When NdZnGa (0001) (P6_3mc) is calculated with RPBE, the non-dissociative N2 adsorption energy with the RPBE functional is -1.73 eV.
When the (103) surface of ThCu2Si2 (I4/mmm) is calculated with RPBE, the non-dissociative N2 adsorption energy with the RPBE functional is -0.17 eV.
We ran RPBE on Sc3NiC4 (112) (Immm) and found that its non-dissociative N2 adsorption energy with the RPBE functional is -0.20 eV.
When Lu2Ru2Al (11-1) (C2/c) is calculated with RPBE, the non-dissociative N2 adsorption energy with the RPBE functional is -0.99 eV.
When LaZnGa (101) (Pnma) is calculated with RPBE, the non-dissociative N2 adsorption energy with the RPBE functional is -0.24 eV.
When SrRh2B2 (111) (Fddd) is calculated with RPBE, the non-dissociative N2 adsorption energy with the RPBE functional is -0.12 eV.
When LaNiC2 (111) (Amm2) is calculated with RPBE, the non-dissociative N2 adsorption energy with the RPBE functional is -0.59 eV.
When ZrIrSn (11-21) (P-62m) is calculated with RPBE, the non-dissociative N2 adsorption energy with the RPBE functional is -0.42 eV.